Calculated properties

| Formula | Case | Functional | Remark | IR band intensity per simulation cell (electric field along the surface normal) [km/mol] |
|---|---|---|---|---|
| (101) surface of α-cristobalite SiO2 with 4.9 Q³ silanols/nm² | band of the antisymmetric deformation of CH3 bonded to Si (6 modes per cell) at the reacting site before the step O-SiMe3* + ZrCp(NMe2)3 → O-Zr(C5H5)(NMe2)2* + SiMe3(NMe2) (earlier: SiMe3(NMe2) binds at O-H and loses NMe2 as HNMe2), 1.6 nm² per periodic cell | GGA-PBEsol | not checked against measurements | 10 |
| amorphous InGaZnO4 with 6.9 OH per nm² | band of the twist of CH2 bonded to C and N (mixed with the wag of CH2 bonded to C and N; the higher in wavenumber of 2 such; one mode per cell) at the reacting site before the step O-SiH2(NEt2)* + H2O → O-SiH2(OH)* + HNEt2 (earlier: SiH2(NEt2)2 binds at O-H and loses NEt2 as HNEt2), 1.2 nm² cell | rev-vdW-DF2 | not checked against measurements; one small patch, and a learned potential made the glass | 0.2 |
| otherwise hydrogen-terminated Si(110) surface | band of the Si-H stretch of SiH bonded to three Si (one mode per cell) beside the reacting site before the step Si2H6(g) → SiH3* + SiH3* (at two bonded surface atoms (bare Si and bare Ge)), 1.3 nm² per periodic cell | r²SCAN+rVV10 | not checked against measurements | 11 |
| β-phase Si3N4 (0001) surface with areal densities of 6.0 NH2/nm² and 6.0 NH/nm² | band of the scissor of NH2 bonded to Hf and Si (3 modes per cell) at the reacting site before the step N-H* + N-HfCl3* → (N)2HfCl2* + HCl (earlier: HfCl4 binds at N-H and loses Cl as HCl), 1.5 nm² per periodic cell | rev-vdW-DF2 | not checked against measurements | 29 |